At the ωB97M-V/SMD//B3LYP-D4 level, the second transition state in the aqueous cleavage of the Al-N bond of Al(OH)2(H2O)-NHAl(OH)2(H2O) (a cluster model of AlN) by H2O2 (keeping its O-O bond) (3 further explicit waters, etchant at 1 mol/L, a path on which the metal first binds the new group; at this point: Al-N breaks and H transfer) shows a Wiberg bond order (WBO) of the aluminum–nitrogen bond to the leaving group of 0.10, a q_IAO(central Al) of 1.51 e and a net atomic charge of the leaving N from IAO population analysis of -1.08 e.
According to r2SCAN meta-GGA, an iron dopant on a zinc site (Fe_Zn) in ZnTe (neutral charge state, spin magnetic moment 4 μ_B) has a Fe off-centering distance d_off of 0.00 angstrom.
According to r²SCAN with a full core hole, an O atom (of a hydroxyl; neighbours In at 2.24 Å (which has 6 O), In at 2.40 Å (6 O), In at 2.47 Å (6 O); H at 0.977 Å; 0.98 Å from the defect) at interstitial H (charge +1; as a hydroxyl; nearest metals In at 2.4 Å, In at 2.6 Å, In at 2.6 Å, In at 2.8 Å and In at 2.9 Å) in a-InGaO (In:Ga = 3:1) (spectrum broadened by 1 eV, photon energies calibrated using the experimental ZnO peak) (remark: such values missed their lab check; a learned potential made the glass) has an O K-edge absorption threshold (taken at a cross-section of 0.25 Mb) of 532.79 eV, a normalized first moment of the O K-edge XAS spectrum over 528–548 eV of 538.93 eV, an O K-edge XANES peak energy (peak 1 of 4) of 534.2 eV, a photon energy of O K-edge absorption peak 2 of 4 of 537.5 eV, a position of the 3rd of 4 oxygen K-edge X-ray absorption peaks of 540.3 eV and an oxygen K-edge absorption peak energy (4th of 4 peaks) of 544.1 eV.
According to r²SCAN+rVV10, an O vacancy near the interface of a-HfO2 on ML WS2 (z = 4.3 Å into a-HfO2 (z = 0 at interface 2), bonding neighbors: 4 Hf) (remark: one site in one model; includes a wider rearrangement of the stack; not converged with the cell's size; a lower structure may be missing; the same calculation in HSE06 missed its lab check) has a Hubbard U of the defect level, U_eff, with q = +1 as the middle charge state of -0.53 eV.
According to transition-state theory on r²SCAN+rVV10, one Ne atom in a-ZrSiO4 (at one cell's bottleneck, in a ring of 2 Zr, 3 Si and 5 O atoms, centred 1.86 Å from the nearest atom of the undisturbed glass, closest contact Ne to O 2.29 Å) (remark: not checked against measurements; a learned potential made the glass; uncertain by an order of magnitude or more; a real film may be far more permeable) has a log10 of that cell's dilute-gas permeability in mol/(m s Pa) at 25 °C of -34.2, a log10 of that cell's dilute-gas permeability in mol/(m s Pa) at 200 °C of -26.6, a log10 of that cell's dilute-gas permeability in mol/(m s Pa) at 400 °C of -22.8 and a log10 of that cell's dilute-gas permeability in mol/(m s Pa) at 900 °C of -18.9.
At the harmonic transition-state theory on RPBE//rev-vdW-DF2 level, the surface step MoO2Cl2* + SiI3* → MoO2Cl* + SiClI3* at Si-terminated MoSi2(10-11) in its hexagonal phase (remark: a lower path, on which other bonds change too, may exist) shows a log₁₀(k_−1/s⁻¹), reverse step, per site with θ = 1 for each reacting adsorbate, T = 300 °C of 0.2.
At the r2SCAN meta-GGA level, a defect pair of the oxygen self-interstitial and an interstitial hydrogen atom (O_i–H_i) in monoclinic HfO2 (spin magnetic moments of 1 and 0 μB in charge states -2 and -3, respectively, metastable in charge state -2) (remark: one charge is never the lowest (negative U); the pair isn't bound at some charges; such barriers missed their lab check, and real ones can be far lower) shows a Marcus activation energy for electron capture by the defect in charge state -2 of 0.11 eV.
At the rev-vdW-DF2 level, the band of the antisymmetric C-H stretch of CH3 bonded to N (the lower in wavenumber of 2 such; 7 modes per cell) at the reacting site after the step O-H* + Mo(NMe2)4 → O-Mo(NMe2)3* + HNMe2 on α-cristobalite SiO2(101) with 4.9 single silanols per nm² (1.6 nm² cell) (remark: such values missed their lab check in r2SCAN+rVV10; the product may have lower forms) shows an intensity-weighted harmonic frequency ΣI_iω_i/ΣI_i of 2937 cm^-1.